We ran WC on CoPtCu(110) surface in P4mm (5.7 Å film) and found that its total magnetic moment per atom is 0.7 μB per atom. We ran rVV10 on ordered HfS1.75Se0.25 in Cm and found that its average volume per atom is 23 Å³ per atom. We ran HISS on a neutral N vacancy defect (site 5 of 8) in Ti3Mo4RuN8 in Cm (32-atom cell) and found that its electronic DOS in a window of about ±0.4 eV centered on the Fermi energy is 0.243 states/eV per atom. When ZnIn3AsTe4 in P1 is calculated with GGA-PBEsol, the calculated largest spacing between adjacent energy levels near the Fermi level is 0.622 eV and the calculated E_LUMO − E_HOMO is 0.622 eV.